First-principles data

Crystal, Space group, Case, Theory, "Largest eigenvalue of κ_lat (r2SCAN, phonon BTE, T = 300 K) [W/m-K]", r2SCAN-BTE orientationally averaged lattice thermal conductivity at 300 K in the isotopically pure limit [W/m-K], Four-phonon scattering fraction for heat-carrying modes at 300 K from the Boltzmann transport equation with r2SCAN [%], Phonon MFP at 50% of cumulative κ_L at 300 K from the Boltzmann transport equation with r2SCAN [nm], r2SCAN-BTE κ_l ∥ a at 300 K [W/m-K], "Lattice contribution to the thermal conductivity along b at 300 K (Boltzmann transport, r2SCAN meta-GGA) [W/m-K]"
BaSe2, C2/c, temperature: 300, r2SCAN+rVV10, 2.23, 1.83, 10.8, 14.2, 1.56, 1.72
CoBO3, "R-3c, rhombohedral", "temperature: 300, grain: 20", r²SCAN, 70.53, 69.13, 2.2, 127.9, 70.53, 70.53